Calculated properties

Within PET-OMat-S+D3(BJ) (machine-learned potential), Al substituting for As in Sb2AsS2 (No. 12) (1 in 6) is found to have a substitution energy of 0.52 eV. an In3AlAs4(11-20) slab (No. 156) (4.2 Å film) was studied in HISS, where its ionization potential equals 6.12 eV. Ag substituting for Au (5-fold site) in Sr2Au3Sn4Ge (No. 21) (1 in 9) was studied in HSE, where its substitution energy equals 0.60 eV. Within r²SCAN, Mo substituting for W in SrWF5 (C2/c) (1 in 4) is found to have a lattice constant a of 9.652 Å, a lattice constant b of 6.996 Å, a lattice constant c of 7.986 Å, a mean distance from the doped site to its 6 nearest neighbours of 2.060 Å and a change in volume per atom of 3.554 %. Within r²SCAN, the (110) surface of BaSr2Ca3 (P4/mmm) (9.7 Å film) (remark: doubtful: the cells may differ in a second way, such as a distortion that only some of them made, so their differences needn't come from the stated change) is found to have a surface energy of 0.41 J/m2. As substituting for Te (site 1 of 2) in Mg3Zn3Se4Te2 (No. 156) (1 in 6) was studied in r²SCAN (remark: doubtful: the moment doesn't fit the electron count, so bands are partly filled on this k-mesh), where its computed widest gap near the Fermi level equals 1.255 eV and its computed gap between filled and empty levels equals 0.000 eV. Within GGA-PBEsol, Ta16AlGa (No. 12) (remark: doubtful: the k-mesh, or the interpolation on it, may be too coarse) is found to have a lattice constant a of 10.41 Å, a lattice constant b of 9.498 Å and a β of the conventional cell of 108.8 °. An atomically thin sheet of VSn2S6 (No. 148) (1 layer) was studied in optB86b-vdW, where its density of states within about 0.2 eV of the Fermi level equals 0.353 states/eV per atom. a Zr2Ag3(100) slab (No. 129) (5.2 Å film) was studied in r²SCAN, where its work function equals 3.74 eV. NbCoSi (No. 62) was studied in LDA, where its density of states within about 0.4 eV of the Fermi level equals 0.547 states/eV per atom. Within HISS, a V2MoO6(101) slab (No. 136) (8.1 Å film) is found to have a computed band gap of 0.61 eV. Within GGA-PBEsol, a neutral As vacancy (site 3 of 4) in Al3PAs2 (Pm) (48-atom cell) (remark: doubtful) is found to have a net spin moment of the cell of 0.500 μB and a largest spin moment on one atom of 0.065 μB. SnNi2S3 (No. 164) was studied in rev-vdW-DF2 (remark: doubtful), where its largest spin moment on one atom equals 0.231 μB. Within MACE-MPA-0 (machine-learned potential), Ni3Pd2Ag3 (C2) is found to have a formation energy of 0.18 eV/atom. Within GGA-PBEsol, a neutral vacant P site in Zr2Cu2Si2AsP (No. 99) (32-atom cell) is found to have a density of states within about 0.4 eV of the Fermi level of 0.227 states/eV per atom. In experiments on In2Te (phase not stated), the formation enthalpy is -19.1 kcal/mol (298 K). In2Te (No. 63) was studied in PET-MAD-S 1.6 (machine-learned potential), where its formation energy equals -0.26 eV/atom.